aqueous Si–Si hydrolysis of the silicon model cluster Si(SiH3)(OH)2–SiH3, 6 further explicit waters, in pure water, an alternative to the lowest path found, associative path by r²SCAN-D4/SMD//B3LYP-D4 (remark: this method missed its lab check) → Δ‡G at 25 °C (greatest increase from the reactants or any preceding local minimum) 73.5 kJ mol⁻¹
the aqueous cleavage of the Si-Cl bond of Si(SiH3)3-Cl (a cluster model of silicon after a halogen's etch) by water, no further explicit waters, etchant at 1 mol/L, direct path with no adduct by DLPNO-CCSD(T)/CBS//B3LYP-D4 plus ωB97M-V/SMD solvation (remark: this method missed its lab check) → Δ‡G at 25 °C (greatest increase from the reactants or any preceding local minimum) 114.4 kJ mol⁻¹, log10 of the pseudo-first-order Eyring rate constant per bond in s⁻¹ at 25 °C in pure water -7.2
aqueous scission of the Si-Si bond in SiH(OH)-Si by water, assisted by H3PO4, on the edge of a 10-atom silicon cage terminated with H, a cluster model of Si (100), 3 further explicit waters, etchant at 1 mol/L, associative path by ωB97M-V/C-PCM//B3LYP-D4 (remark: this method missed its lab check) → Δ‡G at 25 °C (greatest increase from the reactants or any preceding local minimum) 106.0 kJ mol⁻¹, log₁₀(k_TST/s⁻¹) per bond (25 °C, [etchant] = 1 M) -5.8
hydrolysis of the Ge–O bond of Ge(OH)F2-OSiH3 (a cluster model of SiGe oxide) in aqueous solution, 3 further explicit waters, in pure water, an alternative to the lowest path found, associative path by ωB97M-V/C-PCM//B3LYP-D4 (remark: this method missed its lab check; rough, as a constrained structure stands in for a saddle) → Δ‡G at 25 °C (greatest increase from the reactants or any preceding local minimum) 24.5 kJ mol⁻¹
H3O⁺-mediated Si–N bond hydrolysis in SiF3–N(CH3)SiH3 (SiCN cluster model) in aqueous solution, 3 further explicit waters, etchant at 1 mol/L, associative path by PBE0-D3(BJ)/SMD//B3LYP-D4 (remark: this method missed its lab check; ωB97M-V's Si-N barriers are far below those from measured etch rates) → Δ‡G at 25 °C (greatest increase from the reactants or any preceding local minimum) 60.2 kJ mol⁻¹, log₁₀(k_TST/s⁻¹) per bond (25 °C, [etchant] = 1 M) 2.2
SiH(SiH3)(OH)-H + H2O2 reaction (aqueous Si-H oxidation, cluster model of Si), 3 further explicit waters, etchant at 1 mol/L, an alternative to the lowest path found, multistep oxidation by DLPNO-CCSD(T)/CBS//B3LYP-D4 plus ωB97M-V/SMD solvation (remark: this method missed its lab check) → Δ‡G at 25 °C (greatest increase from the reactants or any preceding local minimum) 126.6 kJ mol⁻¹
aqueous cleavage of the Si-O bond of Si(OH)2F-OH by F⁻ with NH4⁺, 3 further explicit waters, etchant at 1 mol/L, its parts already together, associative path by DLPNO-CCSD(T)/CBS//B3LYP-D4 plus ωB97M-V/SMD solvation (remark: this method missed its lab check) → Δ‡G at 25 °C (greatest increase from the reactants or any preceding local minimum) 50.7 kJ mol⁻¹, log₁₀(k_TST/s⁻¹) per bond (25 °C, [preassociated etchant] = 1 M) 3.9
water-induced Si–O bond scission in aqueous Si(GeH3)3-OH (a molecular model of SiGe), 3 further explicit waters, in pure water, associative path by r²SCAN-D4/SMD//B3LYP-D4 (remark: this method missed its lab check) → Δ‡G at 25 °C (greatest increase from the reactants or any preceding local minimum) 72.4 kJ mol⁻¹, log10 of the pseudo-first-order Eyring rate constant per bond in s⁻¹ at 25 °C in pure water 0.1
oxidation of the Ge–Ge bond in the germanium cluster model Ge(OH)2F–GeH3 by peracetic acid in aqueous solution, 3 further explicit waters, etchant at 1 mol/L, a second alternative to the lowest path found, multistep oxidation by ωB97M-V/SMD//B3LYP-D4 (remark: this method missed its lab check; probably too high, as this functional overestimates saddles with a long O-O bond; ωB97M-V's barriers for Ge and SiGe are far above those from measured etch rates) → Δ‡G at 25 °C (greatest increase from the reactants or any preceding local minimum) 114.8 kJ mol⁻¹
the aqueous cleavage of the Si-Si bond of Si(OH)3-Si(SiH3)(GeH3)2 (a cluster model of SiGe) by HF2⁻, 3 further explicit waters, etchant at 1 mol/L, associative path by ωB97M-V/C-PCM//B3LYP-D4 (remark: this method missed its lab check) → Δ‡G at 25 °C (greatest increase from the reactants or any preceding local minimum) 53.2 kJ mol⁻¹, log₁₀(k_TST/s⁻¹) per bond (25 °C, [etchant] = 1 M) 3.5
Si–N bond rupture upon H3PO4 attack on the silicon nitride model compound SiF3-N(SiH3)2 in aqueous media, 6 further explicit waters, etchant at 1 mol/L, associative path by LC-ωPBE-D3(BJ)/SMD//B3LYP-D4 (remark: this method missed its lab check; ωB97M-V's Si-N barriers are far below those from measured etch rates) → Δ‡G at 25 °C (greatest increase from the reactants or any preceding local minimum) 32.4 kJ mol⁻¹, log₁₀(k_TST/s⁻¹) per bond (25 °C, [etchant] = 1 M) 7.1
the aqueous cleavage of the Al-Sb bond of AlCl2(H2O)-SbH2 (a cluster model of AlSb) by OH⁻, 3 further explicit waters, etchant at 1 mol/L, hydrolysis by LC-ωPBE-D3(BJ)/SMD//B3LYP-D4 (remark: this method missed its lab check; the metal has fewer neighbors than in many solids, so may react far more easily than its film; the metal may hold too few waters; ωB97M-V's barriers on metals are below measured ones) → Δ‡G at 25 °C (greatest increase from the reactants or any preceding local minimum) 30.6 kJ mol⁻¹, log₁₀(k_TST/s⁻¹) per bond (25 °C, [etchant] = 1 M) 7.4
the aqueous oxidation of the Si-Si bond of Si(OH)F-Si on an edge of a ten-atom cage cut from silicon and capped with H, as on a (100) face (a cluster model of silicon) by ClO⁻, 3 further explicit waters, etchant at 1 mol/L, multistep oxidation by ωB97M-V/SMD//B3LYP-D4 (remark: this method missed its lab check; rough, as its top isn't a saddle; only the oxidant's O transfer was searched, and its Cl transfer may be much faster) → Δ‡G at 25 °C (greatest increase from the reactants or any preceding local minimum) 21.6 kJ mol⁻¹, log₁₀(k_TST/s⁻¹) per bond (25 °C, [etchant] = 1 M) 9.0, base-10 logarithm of the second-order rate constant per bond in L/(mol·s) from the Eyring equation at 25 °C and infinite dilution 9.0
aqueous cleavage of the Si-O bond of Si(CH3)(OH)2-OSiH3 (a cluster model of a low-k organosilicate) by water (helped by acetic acid), 3 further explicit waters, etchant at 1 mol/L, associative path by r²SCAN-D4/SMD//B3LYP-D4 (remark: this method missed its lab check) → Δ‡G at 25 °C (greatest increase from the reactants or any preceding local minimum) 79.6 kJ mol⁻¹, log₁₀(k_TST/s⁻¹) per bond (25 °C, [etchant] = 1 M) -1.2
Si-Si bond cleavage in SiF3-SiH2SiH3 (a cluster model of silicon) by HF in aqueous solution, 3 further explicit waters, etchant at 1 mol/L, associative path by LC-ωPBE-D3(BJ)/SMD//B3LYP-D4 (remark: this method missed its lab check; B3LYP-D4 and ωB97M-V disagree, so the saddle may be misplaced) → Δ‡G at 25 °C (greatest increase from the reactants or any preceding local minimum) 111.9 kJ mol⁻¹, log₁₀(k_TST/s⁻¹) per bond (25 °C, [etchant] = 1 M) -6.8
oxidation of the Ge–Ge bond in the germanium cluster model Ge(OH)F2–GeH3 by HO2⁻ in aqueous solution, 3 further explicit waters, etchant at 1 mol/L, multistep oxidation by LC-ωPBE-D3(BJ)/SMD//B3LYP-D4 (remark: this method missed its lab check; B3LYP-D4 and ωB97M-V disagree, so the saddle may be misplaced; ωB97M-V's barriers for Ge and SiGe are far above those from measured etch rates) → Δ‡G at 25 °C (greatest increase from the reactants or any preceding local minimum, counting those off the path) 130.1 kJ mol⁻¹, log₁₀(k_TST/s⁻¹) per bond (25 °C, [etchant] = 1 M) -10.0
cleavage of the W–O bond by H2O2 (O–O bond retained) in water for the WO2(OH)-OWO2OH cluster model of WO3, 3 further explicit waters, etchant at 1 mol/L, a path on which the metal first binds the new group by ωB97M-V/SMD//B3LYP-D4 (remark: this method missed its lab check; the metal has fewer neighbors than in many solids, so may react far more easily than its film; the metal may hold too few waters; ωB97M-V's barriers on metals are below measured ones; forms with a further bridge, which can be much lower, were left out) → Δ‡G at 25 °C (greatest increase from the reactants or any preceding local minimum) 58.4 kJ mol⁻¹, log₁₀(k_TST/s⁻¹) per bond (25 °C, [etchant] = 1 M) 2.6
the aqueous cleavage of the Si-O bond of SiF3-OSiH3 (a cluster model of SiO2) by water (helped by acetic acid), 3 further explicit waters, etchant at 1 mol/L, associative path by PBE0-D3(BJ)/SMD//B3LYP-D4 (remark: this method missed its lab check) → Δ‡G at 25 °C (greatest increase from the reactants or any preceding local minimum) 33.1 kJ mol⁻¹, log₁₀(k_TST/s⁻¹) per bond (25 °C, [etchant] = 1 M) 7.0
aqueous cleavage of the Ge-O bond of Ge(GeH3)(OH)2-OGeH3 (a cluster model of germanium's native oxide) by acid hydrolysis with H3O⁺, 3 further explicit waters, etchant at 1 mol/L, associative path by r²SCAN-D4/SMD//B3LYP-D4 (remark: this method missed its lab check; probably too high, as the hydronium must stay beside the bond) → Δ‡G at 25 °C (greatest increase from the reactants or any preceding local minimum) 38.8 kJ mol⁻¹, log₁₀(k_TST/s⁻¹) per bond (25 °C, [etchant] = 1 M) 6.0
aqueous reaction of H2O2 with GeH2(GeH3)-GeH3 (a model cluster for germanium) that oxidizes the Ge–Ge bond, 2 further explicit waters, etchant at 1 mol/L, one-step oxidation by r²SCAN-D4/SMD//B3LYP-D4 (remark: this method missed its lab check; another saddle is lower in this method; ωB97M-V's barriers for Ge and SiGe are far above those from measured etch rates) → Δ‡G at 25 °C (greatest increase from the reactants or any preceding local minimum) 138.8 kJ mol⁻¹, log₁₀(k_TST/s⁻¹) per bond (25 °C, [etchant] = 1 M) -11.5
wet-etch reaction in which aqueous HF2⁻ breaks the Si-Si bond of silicon modeled as a SiH2(SiH3)-SiH3 cluster, 6 further explicit waters, etchant at 1 mol/L, associative path by PBE0-D3(BJ)/SMD//B3LYP-D4 (remark: this method missed its lab check; rough, as its top isn't a saddle) → Δ‡G at 25 °C (greatest increase from the reactants or any preceding local minimum) 118.3 kJ mol⁻¹, log₁₀(k_TST/s⁻¹) per bond (25 °C, [etchant] = 1 M) -7.9
Si-C bond rupture in the SiF3-C2H5 model cluster by F⁻(aq), representing a pristine or plasma-processed low-k film, 3 further explicit waters, etchant at 1 mol/L, associative path by PBE0-D3(BJ)/SMD//B3LYP-D4 (remark: this method missed its lab check) → Δ‡G at 25 °C (greatest increase from the reactants or any preceding local minimum, counting those off the path) 126.5 kJ mol⁻¹, log₁₀(k_TST/s⁻¹) per bond (25 °C, [etchant] = 1 M) -9.4
the aqueous oxidation of the Al-As bond of Al(OH)2(H2O)-AsH2 (a cluster model of AlAs) by H2O2, 3 further explicit waters, etchant at 1 mol/L, multistep oxidation by ωB97M-V/SMD//B3LYP-D4 (remark: this method missed its lab check; the metal has fewer neighbors than in many solids, so may react far more easily than its film; the metal may hold too few waters; ωB97M-V's barriers on metals are below measured ones) → Δ‡G at 25 °C (greatest increase from the reactants or any preceding local minimum) 56.3 kJ mol⁻¹, log₁₀(k_TST/s⁻¹) per bond (25 °C, [etchant] = 1 M) 2.9
the aqueous cleavage of the Si-Cl bond of Si(SiH3)3-Cl (a cluster model of silicon after a halogen's etch) by HF, no further explicit waters, etchant at 1 mol/L, direct path with no adduct by PBE0-D3(BJ)/SMD//B3LYP-D4 (remark: this method missed its lab check) → Δ‡G at 25 °C (greatest increase from the reactants or any preceding local minimum) 156.4 kJ mol⁻¹, log₁₀(k_TST/s⁻¹) per bond (25 °C, [etchant] = 1 M) -14.6
the aqueous cleavage of the Hf-O bond of Hf(OH)3-OHf(OH)3 (a cluster model of HfO2) by HF, no further explicit waters, etchant at 1 mol/L, a path on which the metal first binds the new group by LC-ωPBE-D3(BJ)/SMD//B3LYP-D4 (remark: this method missed its lab check; the metal has fewer neighbors than in many solids, so may react far more easily than its film; the metal may hold too few waters; ωB97M-V's barriers on metals are below measured ones; forms with a further bridge, which can be much lower, were left out) → Δ‡G at 25 °C (greatest increase from the reactants or any preceding local minimum) 64.1 kJ mol⁻¹, log₁₀(k_TST/s⁻¹) per bond (25 °C, [etchant] = 1 M) 1.6
aqueous oxidation of the Si-Si bond of Si(OSiH3)(SiH3)(OH)-SiH3 (a cluster model of silicon with oxygen) by peracetic acid, 3 further explicit waters, etchant at 1 mol/L, an alternative to the lowest path found, multistep oxidation by ωB97M-V/SMD//B3LYP-D4 (remark: this method missed its lab check) → Δ‡G at 25 °C (greatest increase from the reactants or any preceding local minimum) 81.4 kJ mol⁻¹
Si-N bond breaking by acid hydrolysis (H3O⁺ in water, Si3N4 cluster model Si(NH2)3-NH2), 2 further explicit waters, etchant at 1 mol/L, an alternative to the lowest path found, associative path by DLPNO-CCSD(T)/CBS//B3LYP-D4 plus ωB97M-V/SMD solvation (remark: this method missed its lab check; ωB97M-V's Si-N barriers are far below those from measured etch rates) → Δ‡G at 25 °C (greatest increase from the reactants or any preceding local minimum) 39.3 kJ mol⁻¹
the aqueous cleavage of the Si-O bond of SiF3-OSiH3 (a cluster model of SiO2) by HF, no further explicit waters, etchant at 1 mol/L, associative path by ωB97M-V/SMD//B3LYP-D4 (remark: this method missed its lab check) → Δ‡G at 25 °C (greatest increase from the reactants or any preceding local minimum) 102.0 kJ mol⁻¹, log₁₀(k_TST/s⁻¹) per bond (25 °C, [etchant] = 1 M) -5.1, base-10 logarithm of the second-order rate constant per bond in L/(mol·s) from the Eyring equation at 25 °C and infinite dilution -5.1
Si nitride Si-N bond cleavage by OH⁻ (SiF3-NHSiH3 cluster, aqueous phase), 2 further explicit waters, etchant at 1 mol/L, associative path by r²SCAN-D4/SMD//B3LYP-D4 (remark: this method missed its lab check; ωB97M-V's Si-N barriers are far below those from measured etch rates) → Δ‡G at 25 °C (greatest increase from the reactants or any preceding local minimum) 49.3 kJ mol⁻¹, log₁₀(k_TST/s⁻¹) per bond (25 °C, [etchant] = 1 M) 4.2
the aqueous cleavage of the Ge-O bond of Ge(OGeH3)2(OH)-OGeH3 (a cluster model of GeO2) by HF with H3O⁺, 3 further explicit waters, etchant at 1 mol/L, its parts already together, an alternative to the lowest path found, associative path by ωB97M-V/SMD//B3LYP-D4 (remark: this method missed its lab check) → Δ‡G at 25 °C (greatest increase from the reactants or any preceding local minimum) 35.0 kJ mol⁻¹
cleavage of the Si–O bond by aqueous HF2⁻ in the Si(OSiH3)F2-OSiH3 cluster model of SiO2, no further explicit waters, etchant at 1 mol/L, an alternative to the lowest path found, associative path by PBE0-D3(BJ)/SMD//B3LYP-D4 (remark: this method missed its lab check; rough, as a constrained structure stands in for a saddle; with so few waters the barrier may be far off) → Δ‡G at 25 °C (greatest increase from the reactants or any preceding local minimum) 61.8 kJ mol⁻¹
Si–C scission (cluster: Si(CH3)(OH)2-CH3, model for: low-k SiCOH, etchant: aq. F⁻), 3 further explicit waters, etchant at 1 mol/L, associative path by ωB97M-V/SMD//B3LYP-D4 (remark: this method missed its lab check) → Δ‡G at 25 °C (greatest increase from the reactants or any preceding local minimum) 166.8 kJ mol⁻¹, log₁₀(k_TST/s⁻¹) per bond (25 °C, [etchant] = 1 M) -16.4, base-10 logarithm of the second-order rate constant per bond in L/(mol·s) from the Eyring equation at 25 °C and infinite dilution -16.4